Computed values

InGa5N6 (space group #8), uniaxial [001] strain of +3% | DFT (PBEsol) | electron effective mass m*: 0.12 m_0
Mg2CdZnO4 (space group #123), -1.5% biaxial strain parallel to (001) | DFT (PBEsol) | lowest Γ-point phonon frequency excluding acoustic modes (imaginary reported as negative): 95.99 1/cm